Computed values

r²SCAN+rVV10 gives an m-ZrO2 (101) slab in vacuum (P21/c, 8 cation layers) (pristine surface) (remark: not checked against measurements) a distance between cation planes 1 and 2, counting inward from the surface (average of top and bottom faces) of 1.245 Å, a distance between cation planes 2 and 3, counting inward from the surface (average of top and bottom faces) of 1.984 Å, a distance between cation planes 3 and 4, counting inward from the surface (average of top and bottom faces) of 1.623 Å and a distance between cation planes 4 and 5, counting inward from the surface (average of top and bottom faces) of 1.750 Å.

r²SCAN+rVV10 gives a free-standing (110) film of 6 cation layers cut from tetragonal (P42/nmc) HfO2 (indexed on a 3.6 × 3.6 × 5.2 Å cell, with 4 H2O taken up on each face per 26 Å² cell) (remark: not checked against measurements) a distance between cation planes 1 and 2, counting inward from the surface (average of top and bottom faces) of 2.522 Å, a distance between cation planes 2 and 3, counting inward from the surface (average of top and bottom faces) of 2.514 Å and a distance between cation planes 3 and 4, counting inward from the surface (average of top and bottom faces) of 2.524 Å.

r²SCAN+rVV10 gives an unsupported (111) nanosheet comprising 2 cationic layers of orthorhombic Pca21-Hf0.5Zr0.5O2 (polarization along the c axis, alternating Hf/Zr layers, bare surfaces) (remark: not checked against measurements) a cation layer 1–2 spacing (numbering from the +P face) of 2.934 Å.